crystal & space group & system & functional & remark & result \\
\hline
IrAgGe$_2$ & #31 & - & DFT (PBEsol) & - & lattice constant a 3.684 Å; lattice constant b 5.773 Å; lattice constant c 6.195 Å; density 11.22 g/cm³; mean distance to the nearest neighbour 2.480 Å; shortest distance between two atoms 2.473 Å \\
MnFeCoNi & #119 & (100) surface, 3.5 Å slab & DFT (r2SCAN) & - & density of states within about 0.2 eV of the Fermi level 0.857 states/eV per atom; spin polarisation near the Fermi level -70.80 %; largest spin moment on one atom 4.046 μB \\
Zr$_4$NbZn$_5$ & #123 & (110) surface, 4.8 Å slab & DFT (r2SCAN) & - & work function 4.37 eV \\
Ba2LaNbO6 & C2/m & Sc substituting for Ba, 1 in 6 & DSH & - & calculated gap between filled and empty levels 0.000 eV; net spin moment of the cell 1 μB; largest spin moment on one atom 0.247 μB \\
Fe$_4$CoPt$_3$ & #139 & - & HISS & doubtful: the cells may be in different spin or electronic states, so their differences needn't come from the stated change & density of states within about 0.2 eV of the Fermi level 0.312 states/eV per atom; spin polarisation near the Fermi level -36.51 %; largest spin moment on one atom 3.432 μB \\
Hf$_2$ZrTiS$_8$ & #156 & Zr$_{\mathrm{Hf}}^{×}$ center (site 1 of 2), 36 atoms/cell & r2SCAN+D3(BJ) & - & mean outward shift of the defect site's first shell of neighbours 0.018 Å; largest shift of a host atom 0.019 Å \\
Co2PtNi4 & Imm2 & - & EAM (force field) & - & bulk modulus 186 GPa \\
VTaO$_4$ & #13 & neutral antisite vanadium on the tantalum sublattice, 24 atoms/cell & DFT (PBEsol) & - & density of states within about 0.4 eV of the Fermi level 0.451 states/eV per atom; spin polarisation near the Fermi level 98.29 %; net spin moment of the cell 8 μB; largest spin moment on one atom 1.397 μB \\
Sr$_2$Na$_4$SeS$_3$ & #8 & - & PBEsol+D3(BJ) & - & mean electron effective mass 0.26 m_e \\
Fe$_3$Ir$_{13}$ & #38 & Fe$_{\mathrm{Ir}}^{×}$ center (site 3 of 7), 32 atoms/cell & DFT (r2SCAN) & - & density of states within about 0.4 eV of the Fermi level 0.878 states/eV per atom; spin polarisation near the Fermi level 0.85 %; net spin moment of the cell 23.86 μB; largest spin moment on one atom 3.323 μB \\
V$_4$W & #166 & (0001) surface, 13.0 Å slab & PET-OMat-S (machine-learned potential) & - & surface energy 2.77 J/m2 \\
Sn2S3 & - & sheet & HISS & - & calculated widest gap near the Fermi level 2.039 eV; calculated gap between filled and empty levels 2.039 eV \\
Li$_8$TeSe$_3$O$_{16}$ & #3 & V$_{\mathrm{Li}}^{×}$ center (site 5 of 5), 28 atoms/cell & DFT (r2SCAN) & doubtful: the cell, or its vacuum, may be too small for this result & largest spin moment on one atom 0.432 μB \\
Sn3O4 & P21/c & Br substituting for O (site 1 of 2), 1 in 16 & mBEEF & doubtful: it includes the strain energy of another functional's geometry & substitution energy 4.47 eV \\
ordered GeS$_{0.25}$Se$_{0.75}$ & #7 & V$_{\mathrm{Ge}}^{×}$ center (site 2 of 4), 32-atom host supercell, chemical potentials taken from the elemental phases & r2SCAN+rVV10 & - & formation energy 1.27 eV \\
Ta$_6$Ru$_5$Rh & - & (100) thin film, ~12 Å thick ({110} of the parent tetragonal lattice) & DFT (PBEsol) & - & density of states within about 0.2 eV of the Fermi level 0.911 states/eV per atom \\
4H-SnS2 & P63mc & Lu substituting for Sn, 1 in 8 & rVV10 & - & substitution energy -2.65 eV \\
Sr$_4$SnO$_6$ & #167 & Bi$_{\mathrm{Sn}}$ center, 1 of 4 replaced & DFT (PBEsol) & - & net spin moment of the cell 1 μB; largest spin moment on one atom 0.140 μB \\
MgBeSn$_2$As$_4$ & #82 & (100) surface, 5.8 Å slab & DFT (PBEsol) & - & electron affinity 4.27 eV \\
PtPdS4 & P21/c & neutral Pt-on-Pd antisite, 24-atom cell, from the pure elements & optB88-vdW & doubtful: it includes the strain energy of another functional's geometry & formation energy -0.04 eV \\
Ti$_2$Rh$_4$Ni$_2$B & #139 & (101) surface, 13.2 Å slab & hybrid DFT (HSE06) & - & work function 5.21 eV \\
TaIrZn$_2$ & #216 & (110) surface, 13.1 Å slab & rVV10 & - & calculated band gap 0.00 eV \\
Ba$_4$Ni$_4$SiGe$_7$ & #8 & - & DFT (r2SCAN) & doubtful: the reference from which the result counts may be unsound & energy of mixing from BaNiGe2 and BaNiSi2 in the Cmcm structure 5.443 meV/atom \\
CuZn2P2O8 & P-1 & (001) surface, 6.1 Å film & DFT (r2SCAN) & - & electron affinity 6.13 eV \\